Simulation summary

Q: What does MS2 give for V3BiSb (R-3m, #166) (remark: doubtful: it includes the strain energy of another functional's geometry)?
A: The ΔH_mix relative to V3Sb2 (R-3m) and V3Bi2 (R-3m) is 22.05 meV per atom.